Compound; Symmetry; System; Method; DOS within ~0.4 eV of EF [states/eV per atom]
Hf4InGaN2; P-6m2; O substituting for N, 1 in 8; DFT-LDA; 0.348
ZrTiTa2N4; Pmm2; substitutional Pb impurity at the Ti site (PbTi), 1 of 4 replaced; HSE12; 0.217